Simulation summary

r2SCAN+D3(BJ) run on ScRbGeBr6 (P312, #149), Cd_Sc center, 1 in 6 (remark: doubtful: it includes the strain energy of another functional's geometry) finished: substitution energy = 4.98 eV
r²SCAN run on Co3SnGe2 (P6/mmm, #191), Zn_Sn center, 1 in 6 finished: density of states within about 0.4 eV of the Fermi level = 0.617 states/eV per atom